DFT results

SrO (space group Pm-3m) was studied in r2SCAN+rVV10, where its crystallographic density Dx equals 5.84 g/cm3, its decomposition energy (negative if stable) equals 358 meV per atom and its cohesive energy Ec equals 5.08 eV per atom. As measured, SrO (Fm-3m) has a density of 5.04 g/cm³ and a cohesive energy of 247 kcal/mol (298 K). ZnCaSe2 (space group No. 31) was studied in r2SCAN+rVV10, where its crystallographic density Dx equals 4.60 g/cm3, its decomposition energy (negative if stable) equals 137 meV per atom and its cohesive energy Ec equals 3.77 eV per atom. BaMgSe2O6 (space group No. 14) was studied in r2SCAN+rVV10, where its crystallographic density Dx equals 4.35 g/cm3, its decomposition energy (negative if stable) equals 23 meV per atom and its cohesive energy Ec equals 4.61 eV per atom. Within r²SCAN, CrB-type SrSi (space group Cmcm) is found to have a crystallographic density Dx of 3.47 g/cm3, a decomposition energy (negative if stable) of -50 meV per atom, a cohesive energy Ec of 3.78 eV per atom and a D(EF) of 0.28 per eV per atom. Measurements on it find a density of 3.47 g/cm³ (CrB type (CaSi isotype), single crystal, X-ray density). Within r²SCAN, Sc4GeN3 (space group No. 194) is found to have a crystallographic density Dx of 4.59 g/cm3, a decomposition energy (negative if stable) of 31 meV per atom, a cohesive energy Ec of 6.12 eV per atom and a D(EF) of 0.14 per eV per atom. Within r²SCAN, Mn2EuO5 (space group No. 55) is found to have a crystallographic density Dx of 6.33 g/cm3, a decomposition energy (negative if stable) of -28 meV per atom, a cohesive energy Ec of 5.36 eV per atom and a D(EF) of 0.49 per eV per atom. In experiments on it, the density is 6.32 g/cm³ (X-ray). rock-salt HfN (space group Fm-3m) was studied in r²SCAN, where its crystallographic density Dx equals 13.82 g/cm3, its decomposition energy (negative if stable) equals 37 meV per atom, its cohesive energy Ec equals 7.52 eV per atom and its D(EF) equals 0.30 per eV per atom. Experiment gives it a density of 14 g/cm³ (theoretical density) and a cohesive energy of 8.03 eV per atom (NaCl type). MgZr2Be2 (space group P4/mbm) was studied in r²SCAN, where its crystallographic density Dx equals 4.41 g/cm3, its decomposition energy (negative if stable) equals 59 meV per atom, its cohesive energy Ec equals 4.21 eV per atom and its D(EF) equals 0.67 per eV per atom. Within r²SCAN, Rh3Ca2Si5 (space group No. 15) is found to have a crystallographic density Dx of 5.35 g/cm3, a decomposition energy (negative if stable) of 7 meV per atom, a cohesive energy Ec of 5.23 eV per atom and a D(EF) of 0.28 per eV per atom. Within r²SCAN, HfZr2C3 (space group P-3m1) is found to have a crystallographic density Dx of 8.53 g/cm3, a decomposition energy (negative if stable) of 3 meV per atom, a cohesive energy Ec of 7.80 eV per atom and a D(EF) of 0.13 per eV per atom. Within r2SCAN+rVV10, Ba3Nb5O15 (space group P4/mbm) is found to have a crystallographic density Dx of 5.86 g/cm3, a decomposition energy (negative if stable) of 1 meV per atom, a cohesive energy Ec of 6.80 eV per atom and a D(EF) of 0.11 per eV per atom. Within r²SCAN, Zr2F (space group No. 164) is found to have a crystallographic density Dx of 6.44 g/cm3, a cohesive energy Ec of 5.37 eV per atom and a D(EF) of 0.517 per eV per atom.